| Formula | Symmetry | Case | Functional | Result | experiment |
|---|---|---|---|---|---|
| cadmium dibromide | - | freestanding sheet, +2% in-plane uniaxial strain perpendicular to the shortest lattice vector | MACE-MPA-0+D3(BJ) (machine-learned potential) | lowest optical phonon at the zone centre (negative if imaginary) 62.67 cm⁻¹ | - |
| RbMgIrCl6 | P312 | - | PET-MAD-S 1.6 (machine-learned potential) | lowest optical phonon at the zone centre (negative if imaginary) 62.36 cm⁻¹ | - |
| trigonal HgGeSe | P3m1, #156 | - | rev-vdW-DF2 | lowest optical phonon at the zone centre (negative if imaginary) 55.24 cm⁻¹; reflectance at 589 nm 50.13 %; refractive index at 589 nm 4.654; extinction coefficient at 589 nm 2.315; refractive index at 193 nm 0.709; extinction coefficient at 193 nm 1.782 | - |
| In2PAs | P-4m2 | - | rev-vdW-DF2 | lowest optical phonon at the zone centre (negative if imaginary) 54.79 cm⁻¹ | - |
| hexagonal Ba2PtIrSb2 | P-6m2, #187 | - | DFT (PBEsol) | lowest optical phonon at the zone centre (negative if imaginary) 39.07 cm⁻¹ | - |
| cubic MgSn3N4 | Pm-3m, #221 | - | hybrid DFT (HSE06) | lowest optical phonon at the zone centre (negative if imaginary) 106.0 cm⁻¹ | - |
| Al2GeSe | I-42d | - | SevenNet-0 (machine-learned potential) | lowest optical phonon at the zone centre (negative if imaginary) 76.99 cm⁻¹ | - |
| orthorhombic Ge2N2O | Imm2, #44 | under biaxial strain of +2% in the (100) plane, other dimensions fixed | DFT (PBEsol) | lowest optical phonon at the zone centre (negative if imaginary) 170.3 cm⁻¹; mean electronic relative permittivity 4.132; long-wavelength refractive index (mean over directions) 2.033 | Ge2N2O (phase not stated): refractive index = 1.8 (film, GeO2 layer nitrided by long ammonia anneal) |